Calculated properties

Nb on BP (001) was studied in r2SCAN with HSE06 band edges (remark: this method failed a lab check: a barrier's change between two contacts on one III–V crystal; this method failed a lab check: a barrier's change between two nitrides or other such compounds on Si or Ge), where its Φ_Bn equals 0.733 eV and its Φ_Bp equals 1.21 eV. fcc Al (100) on orthorhombic Sr3Sn2O7 (100) was studied in r2SCAN+rVV10, where its shortest nearest-neighbour distance across the interface equals 1.85 Å and its interfacial dipole energy equals 3.39 eV. a tetragonal Sr4As2O (101)/hexagonal CaAgAs (10-10) heterostructure was studied in r2SCAN+rVV10 with HSE06 band edges, where its VBO (Sr4As2O relative to CaAgAs) equals -0.895 eV. Within r2SCAN, Co3CuSi8 (P4/mmm) is found to have a K_0 of 178 GPa. Fm-3m CaS(100) on P63mc CdS(10-10) was studied in r2SCAN+rVV10 with HSE06 band edges, where its VBO (CaS relative to CdS) equals -0.365 eV and its CBO (CaS relative to CdS) equals 0.840 eV. Within HSE06 with r2SCAN's spin-orbit shift, PtTeS/MoS2 bilayer is found to have a calculated bandgap of MoS2 of 2.07 eV and a calculated bandgap of PtTeS of 1.23 eV. Within r2SCAN, CsCl-type YRh is found to have a net spin moment of 0.00 μB per atom. Within r2SCAN+rVV10 with HSE06 band edges, a tetragonal MgF2 (110)/hexagonal Si3N4 (11-20) heterostructure is found to have a VBO (MgF2 relative to Si3N4) of -1.96 eV and a CBO (MgF2 relative to Si3N4) of 1.88 eV. Amm2 KNbO3(010) on P21/c SrNb2O6(010) was studied in r2SCAN+rVV10 with HSE06 band edges, where its VBO (KNbO3 relative to SrNb2O6) equals 0.317 eV and its CBO (KNbO3 relative to SrNb2O6) equals -0.902 eV. Within r2SCAN+rVV10 with HSE06 band edges, Fm-3m KCl(100) on F-43m HfPdSn(100) is found to have a VBO (KCl relative to HfPdSn) of -5.24 eV and a CBO (KCl relative to HfPdSn) of 0.776 eV. rock-salt NdSb (100) on rock-salt MgO (100) was studied in r2SCAN+rVV10 (remark: this method failed a lab check: work of separation), where its interface separation energy equals 0.506 J m⁻². Within r2SCAN with HSE06 band edges, CoSi2 on CdS(10-10) (remark: this method failed a lab check: a barrier's change between two contacts on one III–V crystal; this method failed a lab check: a barrier's change between two nitrides or other such compounds on Si or Ge) is found to have a Φ_Bn of 0.254 eV and a Φ_Bp of 1.91 eV. a SiO2 (100) (P41212)/cubic GaP (110) heterostructure was studied in r2SCAN+rVV10 with HSE06 band edges, where its VBO (SiO2 relative to GaP) equals -3.02 eV and its CBO (SiO2 relative to GaP) equals 2.32 eV. Within r2SCAN+rVV10 with HSE06 band edges, tetragonal MoSi2 (001)/rhombohedral YOF (0001) (remark: this method failed a lab check: a barrier's change between two metals on one substrate) is found to have a Φ_Bn of 2.08 eV and a Φ_Bp of 4.57 eV. Zn0.5Cd0.5Se/Cd0.125Mg0.875S0.3125Se0.6875 on InP(001) was studied in HSE06 + spin-orbit coupling, where its CBO (Cd0.125Mg0.875S0.3125Se0.6875 relative to Zn0.5Cd0.5Se) equals 0.747 eV, its VBO (Zn0.5Cd0.5Se relative to Cd0.125Mg0.875S0.3125Se0.6875) equals 0.795 eV, its calculated bandgap of Zn0.5Cd0.5Se equals 1.75 eV and its calculated bandgap of Cd0.125Mg0.875S0.3125Se0.6875 equals 3.29 eV. Within r2SCAN+rVV10 with HSE06 band edges, a tetragonal SrS2 (112)/spinel ZnCr2O4 (110) heterostructure is found to have a VBO (SrS2 relative to ZnCr2O4) of 1.70 eV and a CBO (SrS2 relative to ZnCr2O4) of -0.177 eV. Within r2SCAN+rVV10, cubic TaN (100) on fcc Cu (111), lattice match 2 is found to have an interface separation energy of 2.27 J m⁻², a shortest nearest-neighbour distance across the interface of 2.18 Å and a ΔΦ (TaN relative to Cu) of -1.83 eV. Within r2SCAN, Rb2CaHf3O8 (R-3m, #166) is found to have a net spin moment of 0.00 μB per atom. fluorite-type PtIn2 (110) on cubic SrSe (100) was studied in r2SCAN+rVV10, where its shortest nearest-neighbour distance across the interface equals 2.92 Å and its interfacial dipole energy equals 1.54 eV. Within r2SCAN+rVV10, ZrS2/W0.75Mo0.25Se2 bilayer is found to have an interfacial binding energy (E_b) of 15.7 meV/Å², an interlayer distance of 3.41 Å and an interface dipole potential step of 0.118 eV. Within r2SCAN+rVV10, fcc Au (110) on hexagonal InN (11-20) is found to have a shortest nearest-neighbour distance across the interface of 2.17 Å and an interfacial dipole energy of 0.285 eV. half-Heusler LiZnP (110) on cubic Cu3NbSe4 (110) was studied in r2SCAN+rVV10, where its interface separation energy equals 0.880 J m⁻², its shortest nearest-neighbour distance across the interface equals 2.22 Å and its interfacial dipole energy equals -0.235 eV. Within HSE06 + spin-orbit coupling, In0.0625Al0.9375As/In0.0625Ga0.9375As0.125Sb0.875 on InP(001) is found to have a CBO (In0.0625Ga0.9375As0.125Sb0.875 relative to In0.0625Al0.9375As) of 0.0981 eV, a VBO (In0.0625Al0.9375As relative to In0.0625Ga0.9375As0.125Sb0.875) of -1.18 eV, a calculated bandgap of In0.0625Al0.9375As of 1.66 eV and a calculated bandgap of In0.0625Ga0.9375As0.125Sb0.875 of 0.573 eV. Within r2SCAN+rVV10, hexagonal WSe2 (0001) on hexagonal perovskite Ba5Nb4O15 (0001) is found to have an interface separation energy of 0.384 J m⁻², a shortest nearest-neighbour distance across the interface of 3.42 Å and an interfacial dipole energy of 0.421 eV.